First-principles data

Y2Ti3O9 (Pnma) was studied in DFT-r2SCAN, where its b-axis electron effective mass equals 0.74 mₑ, its electron effective mass along a equals 1.9 mₑ and its effective electron mass in the c direction equals 3.3 mₑ.